Simulation summary

1. chlorine-on-oxygen substitutional defect in InGaZnO4 (amorphous, 270 K/ps cooling): DFT-HSE06 (remark: a learned potential made the glass; not checked against measurements; some of its traps are shallow in r2SCAN, and may ionise in a larger cell) standard deviation among sites of the thermodynamic charge transition level (+1/-1) 0.17 eV
2. interstitial hydrogen in amorphous indium gallium zinc oxide (In:Ga:Zn = 4:1:1): DFT-r2SCAN (remark: a learned potential made the glass; not checked against measurements; the RPA puts such levels lower in energy) SD over sites of the (+1/-1) CTL (hydridic H only at q = -1) 0.14 eV
3. H interstitial in amorphous In-Ga-O (In:Ga = 1:2): DD-PBE0 (remark: a learned potential made the glass; not checked against measurements; some of its traps are shallow in r2SCAN, and may ionise in a larger cell) standard deviation among sites of the thermodynamic charge transition level (+1/-1) 0.22 eV, site-to-site variation (standard deviation) of the +1/-1 level, after any energetically favourable hop at each charge 0.22 eV